Calculations on HfMnAu4 in P4/mmm, No. 123 (at 4 GPa) with vdW-DF yield a net spin moment of 0.67 μB per atom.
Calculations on Bi2Br4ICl in Cm with r2SCAN+D3(BJ) yield a lowest zone-centre optic mode frequency (negative when imaginary) of 36.27 cm-1.